First-principles data

r²SCAN on HSE06 geometries predicts that a cobalt substitutional on gallium (Co_{Ga}) in wurtzite GaN (No. 186) (charge -1, spin 3/2, about C3v symmetry, nucleus: Ga with 4 N at 1.95 to 1.97 Å, 5.17 Å from the atom with the most spin) has a C_Q(⁶⁹Ga) of 5.82 MHz and an atomic spin population (Voronoi partitioning) of 0.001 electrons.